When GaAlP2 (space group P3m1, #156) is calculated with GGA-PBE, the lattice constant a is 3.884 Å, the lattice constant c is 6.388 Å, the density is 3.157 g/cm³, the mean distance to the nearest neighbour is 2.381 Å and the shortest distance between two atoms is 2.378 Å. We ran r2SCAN+D3(BJ) on a nanosheet of berndtite (SnS2) (space group P-3m1, #164) (N = 2 layers) and found that its ionization potential is 7.1 eV. Experiment gives SnS2 (P-3m1) an ionisation energy of 6.54 eV. When a neutral Se vacancy (V_Se) (next to 3 Cr and 1 In) in AgInCr4Se8 (space group F-43m, #216) (28 atoms per supercell) is calculated with GGA-PBEsol, the mean outward shift of the defect site's first shell of neighbours is -0.152 Å and the largest shift of a host atom is 0.809 Å. When the (100) surface of CoNiB2 (space group P21/m, #11) (7.4 Å thick film) is calculated with GGA-PBEsol, the mean distance to the nearest neighbour is 1.907 Å, the distance between the film's outermost nuclei is 6.116 Å and the shortest distance between two atoms is 1.704 Å.